Computed values

Crystal & System & Functional & Remark & Log10 of the forward rate constant in s⁻¹ (200 °C) & Log10 of the forward rate constant in s⁻¹ (300 °C) & Log10 of the forward rate constant in s⁻¹ (400 °C) & Log10 of the backward rate constant in s⁻¹ (300 °C, per site at unit coverages) \\
\hline
CCHC* → CHC* + C* on O-precovered Ru(0001) (3.9 O/nm²) & A = 1.02 nm² & harmonic transition-state theory on rev-vdW-DF2 & this method missed its lab check on clean surfaces' barriers; the barrier may be too high, as the path starts above the reactants' lowest state & 0.0 & 2.4 & 4.1 & 5.5 \\
dissociation of adsorbed MoO₂(C₂H₅)Cl into adsorbed MoO₂(C₂H₄)Cl and H on Mo(110) & - & harmonic transition-state theory on optB88-vdW//rev-vdW-DF2 & the same calculation in rev-vdW-DF2 missed its lab check on barriers & 6.0 & 7.2 & 8.0 & 1.6 \\
H abstraction from N₂H₄* forming NH₂NH* and H* on Rh(111) functionalized with 1.9 acac per nm² & 1.57 nm² cell, acac: acetylacetonate & harmonic transition-state theory on rev-vdW-DF2 & this method missed its lab check on clean surfaces' barriers; the barrier may be too high, as the path starts above the reactants' lowest state & 2.4 & 4.4 & 5.8 & 4.1 \\